DFT results

## amorphous gallium zinc oxide with an atomic Ga:Zn ratio of 2:1, O atom (neighbours Ga at 1.90 Å (which has 4 O), Ga at 1.91 Å (4 O), Zn at 1.97 Å (4 O), Zn at 2.14 Å (5 O)), non-defective cell, melt-quench realization 6
LAK ΔSCF on r2SCAN geometries results
remark: not checked against measurements; a learned potential made the glass
O 1s chemical shift in binding energy, referenced to the average of all O sites in the defect-free film: 0.73 eV

## HfO2/SiO2 on Si(001), O atom (bonded to 3 Hf at 2.01 to 2.21 Å; 0.3 Å from the defect's centre; 3.2 Å into the amorphous HfO2 from the SiO2/HfO2 interface nearest the channel's upper face) at an O vacancy (charge +2; 3.5 Å into the amorphous HfO2 from the SiO2/HfO2 interface nearest the channel's upper face) in a stack
PBEsol ΔSCF on HSE06 geometries results
remark: atoms' shifts narrowly missed their lab check; one small model of the interface; atoms move off their sites; the defect has rebonded away from its first site; a final state kept from drawing electrons into an empty level; includes this model's interface dipole
O 1s BE shift vs. the mean BE inside defect-free a-SiO2 on the channel's top surface: -1.02 eV
initial-state part of the O 1s shift relative to the mean line inside the amorphous SiO2 on the channel's upper face without the defect: 0.28 eV
final-state (screening) part of the O 1s shift relative to the mean line inside the amorphous SiO2 on the channel's upper face without the defect: -1.30 eV

## SiO2 on (11-20) 4H-SiC, O atom (bonded to 3 Si at 1.81 to 1.84 Å; 0.4 Å from the defect's centre; 2.6 Å into the 4H-SiC from the interface) at a C vacancy (charge 0; 2.2 Å into the 4H-SiC from the interface) in a stack
HSE06 ΔSCF results
remark: atoms' shifts narrowly missed their lab check; one small model of the interface; atoms move off their sites
O 1s chemical shift relative to the same atom in the absence of the defect: 1.46 eV

## monoclinic hafnium oxide, aluminum–zirconium complex (Al_{Hf}–Zr_{Hf}), charge -1, atom: O with 1 Al at 1.94 Å, 1 Zr at 2.09 Å and 1 Hf at 2.14 Å, 1.9 Å from the defect
HSE06 ΔSCF on r2SCAN geometries results
remark: such values missed their lab check
ΔEB(O 1s) relative to the same site in the perfect lattice: -0.45 eV
O 1s BE shift referenced to the mean over O sites in the pristine host: -0.71 eV

## amorphous InGaZnO_x (In/Ga/Zn molar ratio 1/4/1), O atom (of a hydroxyl; neighbours Ga at 1.93 Å (which has 4 O), In at 2.21 Å (5 O); H at 0.974 Å; 0.97 Å from the defect) at interstitial H (charge +1; as a hydroxyl; nearest metals Ga at 2.4 Å, Ga at 2.6 Å, In at 2.6 Å, Zn at 2.8 Å and In at 3.3 Å)
HSE06 ΔSCF on r2SCAN geometries results
remark: a learned potential made the glass; includes a lasting rearrangement of the glass; without the cell's charged background, about 0.2 eV higher per unit of positive charge
O 1s chemical shift in binding energy, referenced to the average of all O sites in the defect-free film: 1.66 eV

## amorphous In-Zn oxide (In:Zn = 1:2), O atom (of a hydroxyl; neighbours Zn at 2.00 Å (which has 4 O), Zn at 2.03 Å (4 O), Zn at 2.13 Å (4 O); H at 0.970 Å; 0.97 Å from the defect) at interstitial H (charge -1; as a hydroxyl; nearest metals Zn at 2.3 Å, In at 2.4 Å, Zn at 2.5 Å, Zn at 2.6 Å and In at 3.1 Å)
r2SCAN ΔSCF results
remark: a learned potential made the glass; it may ionize in a larger cell; metals trap two of the electrons, and in HSE06 such forms are almost never as stable as charge +1; includes a lasting rearrangement of the glass; without the cell's charged background, about 0.2 eV higher per unit of positive charge
O 1s chemical shift in binding energy, referenced to the average of all O sites in the defect-free film: 2.05 eV

## HfO2/SiO2/Si0.75Ge0.25(001) (channel strained to Si), O atom (bonded to 2 Si at 1.58 to 1.74 Å with an angle of 141°; 2.7 Å from the defect's centre; 2.5 Å into the amorphous SiO2 from the Si0.75Ge0.25/SiO2 interface at the channel's upper face) at a Si dangling bond (backed by one Ge, one O and one Si) with added O (charge -1; 0.3 Å into the amorphous SiO2 from the Si0.75Ge0.25/SiO2 interface at the channel's upper face) in a stack
r2SCAN ΔSCF on HSE06 geometries results
remark: atoms' shifts narrowly missed their lab check; one small model of the interface; the alloy is an ordered stand-in
O 1s BE shift vs. the mean BE inside defect-free a-SiO2 on the channel's top surface: -1.81 eV

## a-SiO2 with OH coverage of 4.1 nm⁻², O atom (in CH3O3S; bonded to S; one of 2 alike) of the adsorbed product of the step OH* + MeSO3H → O3SMe* + H2O, coverage 0.69 × 10¹⁴ cm⁻²
r2SCAN ΔSCF on r2SCAN+rVV10 geometries results
remark: not checked against measurements; one small patch, and a learned potential made the glass; the surface is metastable, as it has a lower form; the product may have lower forms
core-level shift (CLS) of O 1s with respect to O bound to S in the free methanesulfonic acid molecule: -0.21 eV

## amorphous indium gallium oxide with an atomic In:Ga ratio of 2:1, O atom (neighbours Ga at 1.90 Å (which has 5 O), In at 2.10 Å (4 O), In at 2.25 Å (6 O); 2.46 Å from the defect) at an O vacancy with one H 4.1 Å away (charge -1; as H on metal; the missing O was bonded to 1 In and 2 Ga; the metals nearest to the vacant site are In at 1.6 Å, In at 1.6 Å, In at 2.9 Å, In at 3.2 Å and Ga at 3.5 Å)
HSE06 ΔSCF on r2SCAN geometries results
remark: not checked against measurements; a learned potential made the glass; metals trap two of the electrons, and in HSE06 such forms are almost never as stable as charge +1; without the cell's charged background, about 0.2 eV higher per unit of positive charge
O 1s chemical shift in binding energy, referenced to the average of all O sites in the defect-free film: -1.15 eV

## a-Al2O3/a-In3GaZn2O8 stack, O atom (bonded to 1 S at 1.61 Å, 1 Al at 1.93 Å and 1 In at 2.35 Å; bonded to the added S; 1.8 Å into the amorphous In3GaZn2O8 from the interface) at an O vacancy with added S (charge +6; 1.1 Å into the amorphous In3GaZn2O8 from the interface) in a stack
PBEsol ΔSCF on HSE06 geometries results
remark: atoms' shifts narrowly missed their lab check; one small model of the interface; includes a wider rearrangement of the stack; an unsure alignment; atoms move off their sites; the passivant doesn't stay bonded at the defect
O 1s core-level shift with respect to the mean binding energy in the interior of a-In3GaZn2O8 without the defect: 4.08 eV
initial-state term of the O 1s XPS chemical shift, measured from the mean peak position within the amorphous In3GaZn2O8 layer of the model without the defect: 3.64 eV
O 1s final-state shift, referenced to the mean peak position in the interior of the pristine amorphous In3GaZn2O8: 0.44 eV

## hydroxylated anatase TiO2(001), with 4.7 terminal OH per nm², O atom (bonded to C and Si, and to Ti of the surface; one of 2 alike) of intact adsorbed Si(nPr)(OMe)3, coverage 0.78 per nm²
HSE06 ΔSCF on r2SCAN+rVV10 geometries results
remark: not checked against measurements; the real surface's full reconstruction is left out
core-level O 1s binding-energy shift (relative to O bonded to C and Si in gaseous Si(nPr)(OMe)3): -0.10 eV

## amorphous indium zinc oxide with an atomic In:Zn ratio of 1:1, O atom (of a hydroxyl; neighbours Zn at 2.04 Å (which has 4 O), Zn at 2.12 Å (4 O), In at 2.36 Å (5 O); H at 0.974 Å; 0.97 Å from the defect) at interstitial H (charge -1; as a hydroxyl; nearest metals Zn at 2.3 Å, Zn at 2.5 Å, In at 2.8 Å, Zn at 3.3 Å and In at 3.3 Å)
r2SCAN ΔSCF results
remark: a learned potential made the glass; it may ionize in a larger cell; metals trap two of the electrons, and in HSE06 such forms are almost never as stable as charge +1; without the cell's charged background, about 0.2 eV higher per unit of positive charge
O 1s chemical shift in binding energy, referenced to the average of all O sites in the defect-free film: 1.50 eV

## amorphous InGaZnO_x (In/Ga/Zn molar ratio 1/3/6), O atom (neighbours Ga at 1.84 Å (which has 4 O), Zn at 1.96 Å (3 O), Zn at 2.09 Å (5 O), Zn at 2.23 Å (4 O); 2.83 Å from the defect) at an O vacancy holding one H (charge +1; as H on metal; the missing O was bonded to 1 Ga and 3 Zn; nearest metals Ga at 1.8 Å, Zn at 2.0 Å, Zn at 2.3 Å, Zn at 2.8 Å and Ga at 3.4 Å)
LAK ΔSCF on r2SCAN geometries results
remark: not checked against measurements; a learned potential made the glass; without the cell's charged background, about 0.2 eV higher per unit of positive charge
O 1s chemical shift in binding energy, referenced to the average of all O sites in the defect-free film: 0.00 eV

## amorphous gallium zinc oxide with an atomic Ga:Zn ratio of 5:1, O atom (of a hydroxyl; neighbours Ga at 1.96 Å (which has 5 O), Ga at 1.97 Å (5 O); H at 1.005 Å; 1.01 Å from the defect) at interstitial H (charge +1; as a hydroxyl; nearest metals Ga at 2.3 Å, Ga at 2.4 Å, Ga at 2.5 Å, Ga at 2.6 Å and Ga at 3.4 Å)
HSE06 ΔSCF on r2SCAN geometries results
remark: a learned potential made the glass; includes a lasting rearrangement of the glass; without the cell's charged background, about 0.2 eV higher per unit of positive charge
O 1s chemical shift in binding energy, referenced to the average of all O sites in the defect-free film: 0.96 eV

## amorphous indium gallium oxide with an atomic In:Ga ratio of 1:2, O atom (neighbours Ga at 1.82 Å (which has 4 O), Ga at 1.83 Å (4 O), In at 2.55 Å (5 O); 2.4 Å from the defect) at interstitial H (charge -1; as H on metal; nearest metals Ga at 1.8 Å, In at 2.0 Å, In at 2.1 Å, Ga at 3.0 Å and Ga at 3.6 Å)
LAK ΔSCF on r2SCAN geometries results
remark: not checked against measurements; a learned potential made the glass; usually not the lowest form at this charge; without the cell's charged background, about 0.2 eV higher per unit of positive charge
O 1s chemical shift in binding energy, referenced to the average of all O sites in the defect-free film: -0.47 eV

## orthorhombic Hf0.5Zr0.5O2 thin film between (111)-oriented TiN electrodes, with 5.6 additional oxygen atoms per square nanometer, O atom (bonded to 1 Si at 1.86 Å, 2 Hf at 2.19 to 2.43 Å and 2 Ti at 2.42 to 2.43 Å; bonded to the added Si; 1.3 Å outside the electrode's outer plane that the polarization points towards) at Si on Ti's site (in the electrode's outer plane that the polarization points towards) in a stack
PBEsol ΔSCF on r2SCAN geometries results
remark: atoms' shifts narrowly missed their lab check; one small model of the interface; the oxide has a head-to-head domain wall
O 1s chemical shift relative to the same atom in the absence of the defect: 0.38 eV
ΔEB^initial(O 1s) vs. the same atom without the defect: 0.17 eV
O 1s chemical shift due to final-state effects, relative to the same atom in the defect-free system: 0.21 eV

## SiO2 on polar GaN surfaces, O atom (bonded to 3 Ga at 1.91 to 1.95 Å; 0.3 Å from the defect's centre; 1.4 Å into the GaN from the interface at the Ga face (0001) of GaN) at an N vacancy (charge -1; 1.3 Å into the GaN from the interface at the Ga face (0001) of GaN) in a stack
r2SCAN ΔSCF on HSE06 geometries results
remark: atoms' shifts narrowly missed their lab check; one small model of the interface; atoms move off their sites; includes this model's interface dipole
O 1s core-level shift with respect to the mean binding energy in the interior of a-SiO2 without the defect: -1.10 eV

## amorphous gallium zinc oxide with an atomic Ga:Zn ratio of 1:1, O atom (of those within 4 Å) whose 1s level changes most at an O vacancy holding one H (charge +1)
r2SCAN ΔSCF results
remark: not checked against measurements; a learned potential made the glass; without the cell's charged background, about 0.2 eV higher per unit of positive charge; some sites include a lasting rearrangement of the glass
ΔBE(O 1s) vs. the defect-free film's O mean, avg. of the 4 sites bonded to 1 Ga + 2 Zn: -0.12 eV

## amorphous InGaZnO_x (In/Ga/Zn molar ratio 1/1/4), O atom (neighbours Ga at 1.90 Å (which has 4 O), Ga at 1.91 Å (4 O), Zn at 1.95 Å (4 O), Zn at 2.27 Å (4 O); 1.59 Å from the defect) at an O vacancy (charge +2; the missing O was bonded to 1 In, 1 Ga and 2 Zn; nearest metals Zn at 2.1 Å, Zn at 2.3 Å, Ga at 2.3 Å, In at 2.6 Å and Ga at 2.9 Å)
HSE06 ΔSCF on r2SCAN geometries results
remark: not checked against measurements; a learned potential made the glass; without the cell's charged background, about 0.2 eV higher per unit of positive charge
O 1s chemical shift in binding energy, referenced to the average of all O sites in the defect-free film: 1.27 eV

## amorphous InGaZnO_x (In/Ga/Zn molar ratio 3/1/1), O atom (neighbours In at 2.11 Å (which has 5 O), In at 2.13 Å (6 O), In at 2.24 Å (5 O), In at 2.45 Å (7 O); 2.63 Å from the defect) at interstitial H (charge -1; as H on metal; nearest metals Zn at 1.6 Å, In at 2.0 Å, In at 2.7 Å, Ga at 3.1 Å and In at 3.4 Å)
r2SCAN ΔSCF results
remark: not checked against measurements; a learned potential made the glass; usually not the lowest form at this charge; without the cell's charged background, about 0.2 eV higher per unit of positive charge
O 1s chemical shift in binding energy, referenced to the average of all O sites in the defect-free film: -0.40 eV

## cubic yttrium oxide [Ia-3, No. 206], aluminum–hafnium complex (Al_{Y}–Hf_{Y}), charge +1, on the Y site with 6 O at 2.25 to 2.33 Å and the Y site with 6 O at 2.28 Å, atom: O with 1 Hf at 2.05 Å and 2 Y at 2.21 to 2.26 Å, 2.0 Å from the defect
PBEsol ΔSCF on r2SCAN geometries results
remark: such values missed their lab check
O 1s core-level binding energy shift from the defect-free crystal: 0.06 eV

## HfZrO4 [Pc], La on Zr's site next to interstitial H, polar orthorhombic phase, Hf and Zr in alternate (001) planes, charge -2, atom: O with 2 Hf at 2.05 to 2.28 Å, 1 Zr at 2.17 Å, 1 La at 2.32 Å and 2 O at 2.37 to 2.38 Å, 2.3 Å from the defect
HSE06 ΔSCF on r2SCAN geometries results
remark: such values missed their lab check
ΔEB(O 1s) relative to the same site in the perfect lattice: -0.36 eV
O 1s BE shift referenced to the mean over O sites in the pristine host: -0.60 eV

## (0001) surface of β-Si3N4 with NH2 and NH coverages of 6.0 and 6.0 nm⁻², O atom (in Cl2OV; bonded to V) of the adsorbed product of the step N-H* + VOCl3 → N-VOCl2* + HCl, coverage 0.67 × 10¹⁴ cm⁻²
r2SCAN ΔSCF on r2SCAN+rVV10 geometries results
remark: not checked against measurements; the product may have lower forms; less sure, as electrons probably drifted into a level that the hole pulls down
O 1s XPS chemical shift referenced to the O atom bonded to V in the free VOCl3 molecule: -3.44 eV
core-hole screening part of the O 1s CLS relative to O bonded to V in an isolated VOCl3 molecule: -1.50 eV

## pristine NiAl (110) facet, O atom (bonded to H and C, and to Al of the surface) of intact adsorbed phenol, coverage 1.08 × 10¹⁴ cm⁻²
r2SCAN ΔSCF on r2SCAN+rVV10 geometries results
remark: not checked against measurements
core-level O 1s binding-energy shift (relative to O bonded to H and C in gaseous phenol, after adding the adsorbate-free surface's work function): -0.66 eV
initial-state part of the O 1s shift (relative to O bonded to H and C in gaseous phenol, after adding the adsorbate-free surface's work function): 2.00 eV
final-state (screening) part of the O 1s shift (relative to O bonded to H and C in gaseous phenol, after adding the adsorbate-free surface's work function): -2.66 eV

## a-ZrO2/a-Al2O3 stack, O atom (bonded to 3 Zr at 1.99 to 2.12 Å; 2.6 Å from the defect's centre; 1.5 Å into the amorphous ZrO2 from the interface) at an O vacancy (charge +2; 1.9 Å into the amorphous ZrO2 from the interface) in a stack
PBEsol ΔSCF on HSE06 geometries results
remark: atoms' shifts narrowly missed their lab check; one small model of the interface; includes a wider rearrangement of the stack; atoms move off their sites; the defect has rebonded away from its first site
O 1s core-level shift with respect to the mean binding energy in the interior of a-ZrO2 without the defect: 0.59 eV
initial-state term of the O 1s XPS chemical shift, measured from the mean peak position within the amorphous ZrO2 layer of the model without the defect: 0.36 eV
O 1s final-state shift, referenced to the mean peak position in the interior of the pristine amorphous ZrO2: 0.23 eV

## amorphous gallium zinc oxide with an atomic Ga:Zn ratio of 1:5, O atom (neighbours Zn at 1.92 Å (which has 4 O), Ga at 1.96 Å (5 O), Zn at 2.05 Å (4 O), Zn at 2.11 Å (4 O)), non-defective cell, melt-quench realization 6
HSE06 ΔSCF on r2SCAN geometries results
remark: not checked against measurements; a learned potential made the glass
O 1s chemical shift in binding energy, referenced to the average of all O sites in the defect-free film: 0.07 eV

## SiO2 layer on the (001) surface of silicon, O atom (bonded to 1 Si at 1.60 Å and 1 Al at 1.67 Å with an angle of 140°; bonded to the added Al; 3.7 Å into the amorphous SiO2 from the interface) at a Si dangling bond (backed by three O) with Al in place of the Si (charge 0; 3.2 Å into the amorphous SiO2 from the interface) in a stack
HSE06 ΔSCF results
remark: atoms' shifts narrowly missed their lab check; one small model of the interface
O 1s chemical shift relative to the same atom in the absence of the defect: -0.34 eV

## amorphous Al2O3 on amorphous InGaZnO4, O atom (bonded to 2 Al at 1.70 to 1.71 Å with an angle of 143°; 2.8 Å from the defect's centre; 2.1 Å into the amorphous Al2O3 from the interface) at an O vacancy with added N (charge 0; spin moment 1 μB; 1.4 Å into the amorphous Al2O3 from the interface) in a stack
HSE06 ΔSCF results
remark: atoms' shifts narrowly missed their lab check; one small model of the interface; the mean of any spin-split line
O 1s core-level shift with respect to the mean binding energy in the interior of a-Al2O3 without the defect: -1.07 eV

## amorphous InGaZnO_x (In/Ga/Zn molar ratio 2/1/3), O atom (neighbours Zn at 1.94 Å (which has 4 O), Ga at 1.99 Å (5 O), Zn at 2.16 Å (5 O), In at 2.27 Å (6 O)), non-defective cell, melt-quench realization 6
r2SCAN ΔSCF results
remark: not checked against measurements; a learned potential made the glass
O 1s chemical shift in binding energy, referenced to the average of all O sites in the defect-free film: -0.63 eV

## amorphous InGaZnO4 of low density (4.75 g/cm³), O atom (of a hydroxyl; neighbours Zn at 1.93 Å (which has 4 O), In at 2.06 Å (5 O); H at 0.972 Å; 0.97 Å from the defect) at interstitial H (charge -1; as a hydroxyl; nearest metals In at 2.5 Å, Zn at 2.7 Å, Zn at 2.7 Å, In at 3.6 Å and Ga at 3.6 Å)
r2SCAN ΔSCF results
remark: a learned potential made the glass; metals trap two of the electrons, and in HSE06 such forms are almost never as stable as charge +1; without the cell's charged background, about 0.2 eV higher per unit of positive charge
O 1s chemical shift in binding energy, referenced to the average of all O sites in the defect-free film: 1.04 eV

## bixbyite indium oxide [Ia-3, No. 206], magnesium–tin complex (Mg_{In}–Sn_{In}), charge 0, on the In site with 6 O at 2.13 to 2.23 Å and the In site with 6 O at 2.18 Å, atom: O with 1 Sn at 2.07 Å, 2 In at 2.15 to 2.23 Å and 1 Mg at 2.30 Å, 2.1 Å from the defect
r2SCAN ΔSCF results
remark: such values missed their lab check
O 1s core-level binding energy shift from the defect-free crystal: 0.04 eV
initial-state contribution to the O 1s core-level shift relative to the perfect crystal: -0.09 eV
final-state contribution to the O 1s core-level shift relative to the perfect crystal: 0.13 eV

## non-crystalline HfO2 on top of a single MoS2 monolayer, O atom (bonded to 3 Hf at 2.02 to 2.13 Å; 1.8 Å from the defect's centre; 3.3 Å into the amorphous HfO2 from the interface) at an O vacancy (charge +2; 4.2 Å into the amorphous HfO2 from the interface) in a stack
PBEsol ΔSCF on HSE06+D3(BJ) geometries results
remark: atoms' shifts narrowly missed their lab check; one small model of the interface
O 1s chemical shift relative to the same atom in the absence of the defect: 1.02 eV
ΔEB^initial(O 1s) vs. the same atom without the defect: 1.02 eV
O 1s chemical shift due to final-state effects, relative to the same atom in the defect-free system: 0.00 eV